Calculated properties

compound & symmetry & case & method & remark & result \\
\hline
Fr3Cu3As2 & R-3m & neutral H interstitial, 32-atom cell, from the pure elements & r²SCAN & doubtful & ΔE$_{f}$ 1.25 eV \\
MnBi2GeS6 & R3 & neutral Mn-on-Bi antisite (site 2 of 2), 30-atom cell & r²SCAN & not the ground state; doubtful: the cells may differ in a second way, such as a distortion that only some of them made, so their differences needn't come from the stated change & average outward relaxation of the first-neighbor shell around the defect -0.223 Å; maximum host-atom displacement 0.392 Å \\
MgY$_{2}$Pd$_{3}$Al$_{4}$ & P-4m2 & - & GGA-PBEsol & - & DOS within ~0.4 eV of E$_{F}$ 0.582 states/eV per atom \\
beta-Al$_{2}$TiO$_{5}$ & Cmcm & zirconium dopant on a titanium site (ZrTi), sublattice concentration 1/6 & r2SCAN+rVV10 & - & computed largest energy gap near the Fermi level 3.514 eV; computed gap between the highest occupied and lowest unoccupied levels 3.514 eV \\
Ca2MnPd9 & P4/mmm & neutral H interstitial, 24-atom cell & r²SCAN & - & maximum host-atom displacement 0.021 Å \\
PdPtGe & P31m & aluminum dopant on a germanium site (AlGe) (next to 6 Pd and 3 Pt), sublattice concentration 1/9 & GGA-PBEsol & - & ΔE$_{sub}$ -0.82 eV \\
SrRhCoSi$_{2}$ (1 0 0) & I-4m2 & slab thickness = 8.0 Å & HISS & - & E$_{vac}$ − E$_{F}$ 3.86 eV \\
Cu$_{6}$Al (11-20) & R-3m & slab thickness = 6.5 Å & EAM (force field) & - & surface formation energy 1.40 J m-2 \\